Calculated properties

A neutral Sn vacancy in a sheet of SnGeSe4 (36-atom cell) was studied in PBE, where its distance between the outermost atomic planes equals 3.281 Å, its average nearest-neighbor outward relaxation at the defect site equals -0.164 Å and its maximum displacement of a host atom from its unrelaxed position equals 0.689 Å.
Within PBEsol, the point defect In_Ge in a sheet of germanium disulfide (doped with 25% indium) is found to have a distance between the outermost atomic planes of 3.208 Å, a ⟨d_NN⟩ (dopant site, 4-fold coordination) of 2.438 Å and an areal strain based on area per atom of 1.895 %.